Computed values

r2SCAN and r2SCAN+rVV10 run on Rb₂SnAs₂ [No. 72] finished: static k value = 10.5
r2SCAN + spin-orbit coupling run on Hg2CdSe2S [Cmc21] (remark: The undoped crystal's own electrons and holes change the coefficient by 10 μV/K or more up to 10¹⁹ per cm³ at 300 K, up to 10¹⁹ at 600 K and up to 10²⁰ at 900 K, and the second set's often at heavier doping and lower temperature too. Those values, of which some even have their sign reversed, hang on the gap, and on giving electrons and holes the same relaxation time. r2SCAN usually makes a gap too narrow. HSE06 gives these bands a gap of 0.54 eV) finished: intrinsic σ/τ at 300 K = 0.18 ×10¹⁸ per Ω m s, intrinsic σ/τ at 600 K = 0.83 ×10¹⁸ per Ω m s, intrinsic σ/τ at 900 K = 1.8 ×10¹⁸ per Ω m s
r2SCAN run on ordered Mg₀.₂₅Zn₀.₇₅S [No. 215], temperature: 300 K finished: median mean free path (MFP) of heat-conducting phonons = 280 nm, median v_g (heat carriers) = 2.9 km s⁻¹, median phonon lifetime (heat-carrying modes) = 96 ps
r2SCAN+U run on double perovskite Ca₂CrSbO₆ finished: highest phonon frequency ω_max = 759 cm⁻¹, phonon band center = 362 cm⁻¹, θ_D (from mean phonon frequency) = 694 K, widest gap in the phonon density of states = 77 cm⁻¹, energy of zero-point lattice vibrations = 67.3 meV/atom, constant-volume specific heat (Cv, 298 K) = 0.546 J g⁻¹ K⁻¹